Ge on Si's site with added H near the interface of amorphous SiO2 on amorphous InGaZnO4 (model 2), 2.5 Å into the amorphous SiO2 from interface 1
functional: r²SCAN
remark: one site in one model; shallow levels aren't counted
lowest-formation-energy charge state across the whole amorphous InGaZnO₄ band gap: 1 e

aqueous [Pb(HO2)(H2O2)(OH)], distorted trigonal pyramidal, singlet, ligand bound by 1 O and 1 OH, protonated at O ×2 and coordinated O; ligand, in any protonation state: peroxide
functional: ωB97M-V/SMD//B3LYP-D4 with no outer waters
partial charge on Pb from IAO population analysis: 1.30 e
q_IAO(HO₂ ligand): -0.69 e
q_IAO(H₂O₂ ligand): -0.05 e
IAO fragment charge of the hydroxido ligand: -0.56 e
most positive H atomic charge (IAO): 0.430 e

Cu(110) slab with a single Ta-for-Cu substitution at 3.7 Å depth
functional: r2SCAN+rVV10 on rescaled rev-vdW-DF2 geometries
remark: the same calculation in rev-vdW-DF2 missed its lab check on pure metals
reaction energy ΔE for host + Ta(s) → Ta-substituted host + Cu(s): 1.34 eV

surface decomposition of SiClF₃* to SiF₃* + Cl* on the Si termination of NbSi₂(101̄2)
functional: harmonic transition-state theory on RPBE//rev-vdW-DF2
remark: the reactant is unbound in this method, so this means little
log10 of the forward rate constant in s⁻¹ at 200 °C: 4.5
log10 of the forward rate constant in s⁻¹ at 300 °C: 5.8
log10 of the forward rate constant in s⁻¹ at 400 °C: 6.8